With rev-vdW-DF2, we obtain for a parallel bilayer of GaSe-type InS on ZrSe2 sliding from AbC AbbA to AbC BccB stacking (sites lettered from the bottom, anions in capitals, strained to a common lattice) (remark: not checked against measurements; sensitive to the choice of valence shells) an interlayer binding energy (in AbC AbbA stacking) of 17.98 meV/Å², an interlayer sliding barrier for sliding away from AbC AbbA stacking of 28.30 meV per unit cell, a ΔE$_{slide}$/A out of AbC AbbA stacking of 2.236 meV/Å^2, a sliding barrier out of AbC BccB stacking of 6.79 meV per unit cell and a peak interlayer shear stress (out of AbC AbbA stacking) of 439 MPa.
With r²SCAN+rVV10, we obtain for the band of the symmetric Ir-O stretch of O bonded to three Ir (one mode per cell) at the reacting site after the step OH* → O* + H* (earlier: OH is adsorbed alone) on clean Ir(111) surface (1.0 nm² cell) (remark: not checked against measurements; the product may have lower forms) a surface-normal component of the infrared intensity per cell of 3.6 km/mol.
With LAK on r²SCAN geometries, we obtain for an O atom (neighbours In at 2.00 Å (which has 5 O), In at 2.04 Å (5 O), In at 2.10 Å (5 O); 2.44 Å from the defect) at an O vacancy holding two H (charge 0; as two H on metals; the missing O was bonded to 1 In, 1 Ga and 2 Zn; nearest metals Ga at 1.6 Å, Zn at 1.9 Å, In at 2.5 Å, Zn at 2.7 Å and Zn at 3.4 Å) in a-InGaZnO (In:Ga:Zn = 4:2:3) (remark: such values missed their lab check; a learned potential made the glass) a ¹⁷O quadrupole coupling C_Q (eQV_zz/h) of 5.12 MHz and an EFG asymmetry parameter η of 0.47.
With LAK on r²SCAN geometries, we obtain for an In atom (neighbours O at 2.07, 2.12, 2.12 and 2.19 Å; H at 1.77 Å; nearest metal Zn at 2.86 Å; 1.77 Å from the defect) at interstitial H (charge -1; as H on metal; nearest metals In at 1.8 Å, Zn at 2.4 Å, Zn at 2.5 Å, In at 2.8 Å and Zn at 3.0 Å) in a-InGaZnO (In:Ga:Zn = 2:1:3) (remark: such values missed their lab check, which had only other elements; a learned potential made the glass; usually not the lowest form at this charge) a ¹¹⁵In quadrupole coupling C_Q (eQV_zz/h) of -370 MHz and an EFG asymmetry parameter η of 0.67.
Calculations on P diffusion along the coherent interface of Rh(111) with Ru(0001) (matched at 1:1 surface cells, rotated by 0°, Ru strained by -0.6% and -0.6%) with GGA-PBEsol (remark: the same calculation in r2SCAN missed its lab check; an idealized interface) yield a Q = E$_f$ + E$_m$ along [-101] (E$_f$ = 0 if no defect must form) of 2.34 eV, a Q = E$_f$ + E$_m$ along [1-21] (E$_f$ = 0 if no defect must form) of 2.34 eV, a change in diffusion activation energy from bulk to boundary (direction of lowest activation energy) of -0.18 eV and an effective boundary activation energy with segregation, Q$_{gb}$ + E$_{seg}$, minus the bulk activation energy (lowest-Q direction) of -0.19 eV.
Calculations on the H-transfer step from adsorbed CH$_2$CH(CH$_2$)O to the Rh(100) surface, CH$_2$CH(CH$_2$)O* → CH$_2$CH(CH)O* + H* with rev-vdW-DF2 yield a C–H distance in the transition state, breaking bond of 1.59 Å, an abs(ν$_{imag}$) at the TS, rigid slab of 806 cm-1, a net Bader charge on the adsorbate in the activated complex of -0.66 e and a ZPE correction to E$_a$,fwd of -0.14 eV.
With PBEsol (partly with r²SCAN force constants) + T-matrix and Boltzmann transport, we obtain for the Mg$_\text{i}$ defect in α-gallium oxide in R-3c (charge +2, no free-carrier scattering, 1e20 defects/cm³, averaged over directions) (remark: the same calculation in r2SCAN missed its lab check on dopants that give free carriers; the defect's scattering is probably a little low) a lattice thermal conductivity reduction at 300 K of 19 % and an extra thermal resistivity at T = 300 K of 15 m K/kW.
Calculations on aqueous Ga-O scission with HF$_2$⁻ as the etching species (Ga(OH)$_2$(H$_2$O)-OGa(OH)$_2$(H$_2$O) cluster for Ga$_2$O$_3$) (3 further explicit waters, etchant at 1 mol/L, a path on which the metal first binds the new group) with ωB97M-V/SMD//B3LYP-D4 (remark: this method missed its lab check; includes the metal's uptake of water; the metal may hold too few waters; forms with a further bridge, which can be much lower, were left out) yield a Gibbs free energy of the product complex relative to the separated reactants at 25 °C of -22.4 kJ/mol.
With rev-vdW-DF2, we obtain for Br transfer from adsorbed SiBr$_2$Cl$_2$ to the Mo/Si-terminated tetragonal MoSi$_2$(110) surface to give SiBrCl$_2$* and Br* (remark: the saddle has no imaginary mode on a rigid slab; the barrier may be too low, as DFT didn't follow the whole path) a Si–Br distance in the transition state, breaking bond of 4.08 Å, a net Bader charge on the adsorbate in the activated complex of -0.99 e and a ZPE correction to E$_a$,fwd of 0.00 eV.
Calculations on the reaction Hf-O + CH3OH → Hf-OCH3 + H-O of one molecule with one Hf-O bond in a-HfSiO$_4$ (at one 2 Å bond picked for a low transition state, with the attacked Hf bonded to 6 O, and the leaving O to 1 Si and 1 Hf at an angle of 164° to the bond, before the molecule comes) with r²SCAN+rVV10 (remark: a learned potential made the glass) yield a Bader charge on the attacked Hf atom of 2.65 e and a Bader charge on the leaving O atom of -1.49 e.
With harmonic transition-state theory on RPBE//rev-vdW-DF2, we obtain for the reaction Si2Cl6* → SiCl2SiCl3* + Cl* on Ni-terminated δ-Ni2Si(100) (axes b < a < c) precovered with 3.8 Cl per nm² (1.05 nm² cell) (remark: the layer rearranges into a higher form than its reference, and a lower one may exist; any barrier to entering the layer is left out; DFT didn't follow the whole path; may be too fast, as any rise to the separated fragments isn't counted) a base-10 logarithm of the reaction probability per incident gas molecule at 300 °C, if not blocked by the layer of -17.9.
With DD-r²SCAN, we obtain for Au on Ga's site in zinc-blende GaAs in F-43m (net spin 3 μB at charge +1 and 2 μB at charge 0) (remark: the spin is unsure; such barriers missed their lab check, and real ones can be far lower) a classical barrier for hole capture at charge state 0 (configuration-coordinate diagram) of 0.03 eV and a hole capture barrier from Marcus theory (initial charge state 0) of 0.03 eV.